Calculated properties

Calculations on interstitial N in V2AlC (P63/mmc) (under 1 bar of N2, if no compound forms) with PBEsol on rescaled r2SCAN geometries (remark: not checked against measurements; beyond the dilute limit, so only a formal value) yield a log₁₀ solubility of N (N/host atomic ratio) at 100 °C of 5.7, a log₁₀ solubility of N (N/host atomic ratio) at 400 °C of 0.8 and a log₁₀ solubility of N (N/host atomic ratio) at 800 °C of -1.4.